Simulation summary

Q: What does r2SCAN+SOC give for a calcium-on-barium substitution (12-fold site) in tI32-BaGe3 (1 of 8 replaced)?
A: The DOS near EF (about ±0.4 eV) is 0.375 states/eV per atom.

Task: estimate the rVV10 result for a neutral vacancy on the gallium sublattice in GaMn2W (Fm-3m, no. 225) (32-atom simulation cell).
Answer: DOS near EF (about ±0.4 eV) 0.762 states/eV per atom, DOS spin polarization near EF -62.18 %, net spin magnetisation per cell 10.65 Bohr magnetons and largest local magnetic moment (spin contribution) 1.305 Bohr magnetons